Calculated properties

| crystal | space group | functional | result | experimental value |
|---|---|---|---|---|
| monoclinic CsRhP₂S₇ | C2 | r2SCAN+rVV10 shifted to the HSE06 gap | refractive index at 589 nm (at 3° from c) 2.30; refractive index at 589 nm (along b) 2.58; refractive index at 589 nm (nearly perpendicular to the bc plane) 2.65 | - |
| monoclinic NaHfO(AsO₄) | C2/c | r2SCAN shifted to the HSE06 gap | refractive index at 589 nm (nearly perpendicular to the bc plane) 1.74; refractive index at 589 nm (along b) 1.77; refractive index at 589 nm (at 3° from c) 1.87 | - |
| triclinic C₂₂H₂₀N₂O₁₈U₂ | P-1 | r2SCAN+rVV10 shifted to the HSE06 gap | refractive index at 589 nm (at 48° from b) 1.67; refractive index at 589 nm (at 27° from c) 1.83; refractive index at 589 nm (at 39° from a) 1.96 | - |
| tetragonal K₄Re₂OCl₁₀ | I4/mmm | r2SCAN+rVV10 shifted to the HSE06 gap | refractive index at 589 nm (across c) 1.88; refractive index at 589 nm (along c) 2.27 | - |
| rhombohedral LaAg₃F₁₂ | R-3c | r2SCAN shifted to the HSE06 gap | refractive index at 589 nm (across c) 2.11; refractive index at 589 nm (along c) 1.53 | - |
| MgHgS2 | P3m1 | r2SCAN shifted to the HSE06 gap | refractive index at 589 nm (across c) 2.72; refractive index at 589 nm (along c) 3.28 | - |
| tetragonal Ba₂TeF₂ | I4/mmm | r2SCAN+rVV10 shifted to the HSE06 gap | refractive index at 589 nm (across c) 2.20; refractive index at 589 nm (along c) 2.09 | - |
| trigonal Lu₂CI₂ | P-3m1 | r2SCAN shifted to the HSE06 gap+SOC | refractive index at 589 nm (across c) 3.11; refractive index at 589 nm (along c) 2.93 | - |
| SnV3O8 | Cm | r2SCAN+U shifted to the HSE06 gap | refractive index at 589 nm (at 7° from c) 2.15; refractive index at 589 nm (along b) 2.22; refractive index at 589 nm (nearly perpendicular to the bc plane) 2.80 | - |
| monoclinic Tl₄BiCl₇ | C2/m | r2SCAN+rVV10 shifted to the HSE06 gap | refractive index at 589 nm (at 19° from c) 2.17; refractive index at 589 nm (at 33° from a) 2.25; refractive index at 589 nm (along b) 2.36 | - |
| orthorhombic La₄O₄Te₃ | Amm2 | r2SCAN shifted to the HSE06 gap | refractive index at 589 nm (along a) 2.82; refractive index at 589 nm (along b) 2.66; refractive index at 589 nm (along c) 2.60 | - |
| orthorhombic Cs₂ZnCl₄ | Pnma | r2SCAN+rVV10 shifted to the HSE06 gap | refractive index at 589 nm (along a) 1.69; refractive index at 589 nm (along b) 1.67; refractive index at 589 nm (along c) 1.68 | refractive index 1.589 (at 589 nm, least principal value) |